RPBE//r2SCAN+rVV10 predicts that the reaction O-H* + Ti(NMe2)4 → O-Ti(NMe2)3* + HNMe2 (first ligand exchange) on amorphous InGaZnO4 with a surface OH concentration of 6.9 per nm² (surface cell area 1.16 nm²) (remark: not checked against measurements; one patch of a glass that a learned potential made; other bonds change too) has a reaction energy (from the separated reactants to the separated products) of -0.71 eV, a reaction energy (from the separated reactants to the adsorbed products, before desorption) of -0.09 eV and a desorption energy of the gaseous product of -0.63 eV.
RPBE//rev-vdW-DF2 gives Si2Cl6* decomposition to 2 SiCl3* over silicon-terminated TiSi(210) (axis convention b < c < a) (remark: not checked against measurements) a reaction energy (each species adsorbed separately) of -1.80 eV.
optB88-vdW//rev-vdW-DF2 predicts that the reaction Rh(acac)(CO)* → Rh(acac)* + CO* on Si-terminated MnP-type RhSi(011) (axes b < a < c) (acac: acetylacetonate) (remark: this method puts whole depositions too far uphill) has a reaction energy (each species adsorbed separately) of 0.02 eV.
optB88-vdW//rev-vdW-DF2 predicts that the step in which adsorbed Al(CH3)3 and adsorbed TaF5 react to give adsorbed Al(CH3)3F and adsorbed TaF4 on Al-terminated Al3Ta(110) (remark: this method puts whole depositions too far uphill) has a reaction energy (each species adsorbed separately) of -0.23 eV.
r2SCAN+rVV10 predicts that the reaction Hf(MeCp)2Me(OMe) → Hf(MeCp)2(OMe)* + Me* (Hf(MeCp)2Me(OMe) = methoxo(methyl)bis(methylcyclopentadienyl)hafnium) at a full inhibitor layer of acetylacetone (enol) (bound by Hacac → C5H7O2* + ½ H2; 2.7 per nm²), less one molecule per cell, on bare Cu(111) (1.48 nm² cell) (remark: not checked against measurements; the inhibitors move aside, over an unknown barrier) has a reaction energy (from the separated reactants to the adsorbed products) of -0.58 eV.
optB88-vdW//rev-vdW-DF2 gives the conversion of the adsorbates Al(N(CH3)2)2 and CuI into the adsorbates Al(N(CH3)2)2I and Cu on θ-CuAl2(001) terminated by aluminum (remark: this method puts whole depositions too far uphill; the surface itself rearranges) a reaction energy (each species adsorbed separately) of -0.12 eV.
PBE0-D3(BJ) on r2SCAN+rVV10 geometries predicts that the reaction In-O + HF → In-F + H-O of one molecule with one In-O bond in In2O3 with an amorphous structure (min. found across such bonds) (remark: the same calculation in r2SCAN+rVV10 missed its lab check on reaction energies; a learned potential made the glass; the search is unsure in glasses with a metal; the attacked bond doesn't fully break) has a reaction energy (from the free gas and the empty glass, negative if favourable) of -1.24 eV.
rev-vdW-DF2 gives scission of surface-bound Hf(NH2)Cl2 into surface-bound HfCl2 and NH2 on the Hf/N termination of HfN(100) (remark: this method puts whole depositions too far uphill; the program warned about an electronic state) a reaction energy (each species adsorbed separately) of 0.45 eV.
ωB97M-V//r2SCAN+rVV10 predicts that the reaction [C4H10O3Si]H* + RuO4 → [C4H10O3Si]ORuO2(OH)* at a full inhibitor layer of butyltrihydroxysilane (bound by Si(nBu)(OH)3 → SiC4H11O3* + H*; 2.8 per nm²) on methylated amorphous SiO2 with 2.8 × 10¹⁴ Si-CH3/cm² and 1.4 × 10¹⁴ OH/cm² (SiOCH model) (1.45 nm² surface unit cell) (remark: not checked against measurements; one patch of a glass that a learned potential made; the slab may have a lower form) has a reaction energy (from the separated reactants to the adsorbed products) of -2.17 eV.
r2SCAN+rVV10 gives the reaction F* + BF2* → BF3 (ligand's removal by a reducing agent's fragment; following BF3 → BF2* + F*; the grafted B is bonded to two Rh of the surface) on clean (111) surface of Rh (surface cell area 0.99 nm²) (remark: not checked against measurements; r2SCAN+rVV10's magnetism here may be an artefact) a reaction energy (to the separated products) of -0.48 eV, a reaction energy (to the adsorbed products, before desorption) of -0.84 eV and a desorption energy of the gaseous product of 0.36 eV.
r2SCAN+rVV10 predicts that the reaction Si-O + H2 → Si-H + H-O of one molecule with one Si-O bond in porous organosilicate glass (SiCOH) with a CH3:Si ratio of 2:3 (Si27C18O45H54 model) (attack at the Si of one SiO3C1 unit, 1.62 Å bond taken as typical, leaving O shared by 2 Si with a bridging angle of 139°) (remark: this method missed its lab check on reaction energies; the glass is a bond-switching model) has a reaction energy (from the free gas and the empty glass, negative if favourable) of 1.29 eV.
RPBE//r2SCAN+rVV10 predicts that the reaction H* + H* → H2(g) (recombinative desorption) at facing atoms of two dimer rows (Si-H and Si-H) on otherwise clean Si(001)-(2×1) surface (surface cell area 2.36 nm²) (remark: not checked against measurements; a bare dimer is flat rather than buckled in some state; a state with two lone dangling bonds may have a lower, spin-polarized form) has a reaction energy (to the separated products) of 1.29 eV.
rev-vdW-DF2//r2SCAN+rVV10 gives the reaction MoO2Cl2 → MoOCl2* + O* (dissociative adsorption) on bare Pt(111) (1.07 nm² cell) (remark: not checked against measurements; its electronic state is in doubt) a reaction energy (from the separated reactants to the product, at the best site found) of -0.48 eV.
rev-vdW-DF2 predicts that the elementary step CH3N(CH3)CH2CH* + * → N(CH3)2* + CH2CH* on Si-terminated CoSi2(111) (remark: not checked against measurements) has a reaction energy (each species adsorbed separately) of 0.10 eV.
RPBE//rev-vdW-DF2 gives CH2C(ads) → CH2(ads) + C(ads) on mixed-terminated (Al/Rh) RhAl(110) (remark: not checked against measurements) a reaction energy (each species adsorbed separately) of 1.66 eV.
r2SCAN+rVV10//rev-vdW-DF2 predicts that the reaction CHOH* → HCO* + H* on Ru(0001) (remark: not checked against measurements) has a reaction energy (each species adsorbed separately) of -0.69 eV.